DFT results

| Crystal | Symmetry | measured | Method | Remark | D_calc [g/cm³] |
|---|---|---|---|---|---|
| Ba2RhIrO6 | C2/m | - | r2SCAN | - | 7.98 |
| NiTi3Sb2(PO4)6 | R3 | - | r2SCAN+U | - | 3.54 |
| Sn4Sb2AsSe | Fmm2 | - | r2SCAN+rVV10 | - | 6.66 |
| InSb-IV | Cmcm | InSb (cubic, F-43m): density = 5.78 g/cm³ | r2SCAN+rVV10 | - | 7.03 |
| PtAu8 | I4/mmm | - | r2SCAN | elastically unstable | 18.8 |
| Sr6MgAu | Amm2 | - | r2SCAN | - | 3.35 |
| Sr2CuN | Cmcm | - | r2SCAN | - | 4.54 |
| Co3Rh4O12 | Im-3 | - | r2SCAN+U | - | 6.55 |